First-principles data

## GeSi2N4 (Cc), +2% biaxial strain in the (001) plane, other dimensions held
GGA-PBEsol results
electron effective mass: 0.38 m_e

## GeSnO4 (P-4m2)
GGA-PBEsol results
volume: 10.6 Å³/atom

## ZrHfO₄ (Pmmn, #59)
PET-OMat-S (machine-learned potential) results
volume: 11.4 Å³/atom

## alumotantite (TaAlO₄)
mBJ results
remark: doubtful
electron effective mass: 1.06 m_e

## NbTa₃O₁₀ (Amm2, #38), (001) in-plane biaxial strain of -3.6%
GLLB-SC results
electron effective mass: 1.59 m_e

## V₃WO₈ (Pmmm, #47)
PET-OMat-S (machine-learned potential) results
remark: doubtful: it relaxed to a cell whose proportions differ from the given one's by over 8%; without LO-TO splitting
highest zone-center phonon: 840 cm-1

## SnSi₃ (Fmm2, #42)
GFN1-xTB (tight binding) results
volume: 25.4 Å³/atom

## AuNa₂P (Cmcm, #63), uniaxial strain ε = +0.5% along [001]
HSE06@PBE results
calculated smallest direct gap: 0.812 eV

## Al₄NiPtRu₂ (R-3m, #166)
GGA-PBE results
density of states within about 0.2 eV of the Fermi level: 0.394 states/eV per atom

## D022 TiAl3 (I4/mmm)
r²SCAN+rVV10 results
calculated band gap: 0.00 eV
experiment: TiAl3 (phase not stated): band gap = 0 eV (metallic, no gap)

## Al₂PAs (Cm, #8), (001) in-plane biaxial strain of -0.8%
GGA-PBE results
lattice constant a: 6.828 Å
lattice constant b: 11.83 Å
lattice constant c: 6.901 Å
density: 3.025 g/cm³
mean distance to the nearest neighbour: 2.400 Å
shortest distance from P to its first shell of neighbours: 2.370 Å

## Mo2SSe2Te (P3m1), +1.5% biaxial strain in the (0001) plane
GGA-PBEsol results
remark: doubtful: the gap is so narrow that the bands may be inverted
hole mass (harmonic mean over directions): 0.861 m_e